DFT results

| crystal | functional | remark | result |
|---|---|---|---|
| H-transfer step from adsorbed CH$_{3}$C(CH$_{2}$)CC(CH$_{2}$)CH$_{3}$ to the Ru(10-11) surface, CH$_{3}$C(CH$_{2}$)CC(CH$_{2}$)CH$_{3}$* → CH$_{3}$C(CH)CC(CH$_{2}$)CH$_{3}$* + H* | r2SCAN+rVV10//rev-vdW-DF2 | the same calculation in rev-vdW-DF2 missed its lab check | activation energy from the adsorbed reactant 0.24 eV |
| the reaction Mo(PF3)6* → Mo(PF3)5* + PF3* on Mo(110) | r2SCAN+rVV10//rev-vdW-DF2 | the same calculation in rev-vdW-DF2 missed its lab check; only an estimate, as no saddle converged; a reactant or product has no intact minimum; further bonds break past the saddle | activation energy from the adsorbed reactant 0.93 eV; E$_{a}$,app (from the gas-phase reactant) 0.27 eV |